{"compound": "monoclinic TaNb2P3", "space_group": "C2", "method": "r2SCAN+rVV10", "remark": "doubtful: it includes the strain energy of another functional's geometry", "energy per atom referenced to the Cc atomic arrangement [meV/atom]": -0.199}
{"compound": "tetragonal ordered In0.5Al0.5N", "space_group": "I-42d", "system": "biaxially strained by +1.2% in the (001) plane", "method": "DFT (PBEsol)", "mean atomic volume [Å3/atom]": 13}
{"compound": "rhombohedral CdHgSTe", "space_group": "R3m", "system": "P = 1.5 GPa", "method": "r2SCAN meta-GGA", "softest optical mode frequency at q = 0 (negative if unstable) [cm⁻¹]": 18.54}
{"compound": "η-Cu2In", "space_group": "P6_3/mmc", "method": "DFT (PBEsol)", "mean atomic volume [Å3/atom]": 15}
{"compound": "BaSnF4", "space_group": "P4/nmm", "method": "HSE06 hybrid DFT", "theoretical VBM–CBM gap [eV]": 4.6}
{"compound": "monoclinic VPtTe4", "space_group": "P2/m", "method": "rVV10", "a-axis length [Å]": 5.946, "b lattice parameter [Å]": 3.935, "lattice parameter c [Å]": 6.979, "ρ [g/cm^3]": 7.693, "avg. NN distance rNN [Å]": 2.748, "lattice angle β of the conventional cell [degrees]": 90.86}
{"compound": "In", "space_group": "Cmce", "method": "revPBE", "N(E) within ~0.4 eV of EF [states/eV per atom]": 0.345}
{"compound": "orthorhombic ScB3N4", "space_group": "Pmm2", "method": "DFT-LDA", "remark": "doubtful: it includes the strain energy of another functional's geometry", "formation energy per atom [eV/atom]": -0.8}
{"compound": "Ti2VMoN2", "space_group": "Imm2", "system": "+2% uniaxial strain along [010]", "method": "DFT (PBEsol)", "mean atomic volume [Å3/atom]": 12}
{"compound": "rhombohedral HgGeO3", "space_group": "R32", "system": "biaxially strained by -3% in the (0001) plane", "method": "WC", "remark": "doubtful", "N(E) within ~0.2 eV of EF [states/eV per atom]": 0.038}
{"compound": "Bi2S3", "system": "two-dimensional (2D) nanosheet", "method": "DFT (PBE)", "average in-plane Young's modulus of the sheet [N/m]": 67.89}
{"compound": "cubic Ge3N4", "space_group": "I-43d", "system": "biaxially strained by -0.75% in the (111) plane", "method": "DFT (PBEsol)", "me* [mₑ]": 0.22}